Calculated properties

Cu₃Ga₃Pd in P6₃/m by DFT (r2SCAN) => colour CIELAB (L*) 80, colour CIELAB (a*) 0.00, colour CIELAB (b*) -3, colour CIELAB (C*) 3
Sc3TiCo4 in P4/mmm by DFT (r2SCAN) => colour CIELAB (L*) 76, colour CIELAB (a*) -2, colour CIELAB (b*) -3, colour CIELAB (C*) 3
InTaSe2 in P-6m2 by DFT (r2SCAN) => colour CIELAB (L*) 69, colour CIELAB (a*) -9, colour CIELAB (b*) 3, colour CIELAB (C*) 10
CMgY₃ in Pm-3m by DFT (r2SCAN) => colour CIELAB (L*) 74, colour CIELAB (a*) -4, colour CIELAB (b*) -5, colour CIELAB (C*) 6
Al₈IrZr₂ in P4/mmm by DFT (r2SCAN) => colour CIELAB (L*) 76, colour CIELAB (a*) 3, colour CIELAB (b*) 2, colour CIELAB (C*) 3
Sc6GeSb2Te3 in C2/m by DFT (r2SCAN) => colour CIELAB (L*) 68, colour CIELAB (a*) 1, colour CIELAB (b*) 2, colour CIELAB (C*) 2
Bi₅O₁₂Sb₂ in C2/m by DFT (r2SCAN) => colour CIELAB (L*) 45, colour CIELAB (a*) 2, colour CIELAB (b*) -5, colour CIELAB (C*) 5
BiCuPd₄ in C2/m by DFT (r2SCAN) => colour CIELAB (L*) 81, colour CIELAB (a*) 1, colour CIELAB (b*) 2, colour CIELAB (C*) 3